Simulation summary

compound	symmetry	case	theory	remark	result	experiment
La5Zn4Al	P4/mmm	-	PET-OMat-S (machine-learned potential)	-	VRH shear modulus G 20.99 GPa; Hill-averaged Young's modulus 54.47 GPa; c11 57.97 GPa; c12 38.12 GPa; c13 38.13 GPa; c33 58.45 GPa	-
V4AuC3	P6_3/mmc	-	r2SCAN+SOC	doubtful: it includes the strain energy of another functional's geometry	ΔHf -0.6 eV per atom	-
Mg15Co	P-6m2	lithium on the magnesium site (site 5 of 5), 1 of 45 replaced	r2SCAN	-	lattice parameter a 6.274 angstrom; unit-cell parameter c 10.09 angstrom; average bond length at the dopant site (12 nearest neighbors) 3.096 angstrom	-
Sc2PdCu2	P4/mbm	(101) facet, 12.3-Å-thick slab	HSEsol	doubtful: it includes the strain energy of another functional's geometry	specific surface energy 1.4 J/m2	-
HfPd2In	P4/mmm	Pb substituting for In, under +1.6% of biaxial strain in the (001) plane (on the ordered crystal's own axes), 1 in 8	MACE-MPA-0 (machine-learned potential)	-	energy of substitution 0.5 eV	-
Ti2CrN3	C2/m	-	HSE06	doubtful	largest single-site spin moment (m_max) 2.589 Bohr magnetons	-
Zn3N2	Ia-3	Al substituting for Zn, 1 in 24	PBEsol	doubtful	energy of substitution -1.8 eV	-
Nb	P63/mmc	(10-10) surface, 14.1 Å film	vdW-DF3-opt1	-	work function 4.2 eV	Nb (bcc, Im-3m): work function 4.3 eV (polycrystal, mean of published values)
SrB2MnO6	R-3	neutral vacancy on the oxygen sublattice, 40-atom supercell, referenced to the pure elements	MS1	doubtful: it includes the strain energy of another functional's geometry	defect formation energy 3.3 eV	-
In2Ga3P5	Imm2	-	PBEsol	-	mh* (harmonic average over directions) 0.200 m₀	-
double perovskite MgLa2GeO6	-	yttrium on the lanthanum site, 1 of 8 replaced	r2SCAN	-	energy of substitution 0.3 eV	-
DyTiGe	-	(001) thin film, ≈8 Å thick, Dy → Sc substitution at the outermost Dy sites	HSEsol	-	computed band gap 0.0 eV	-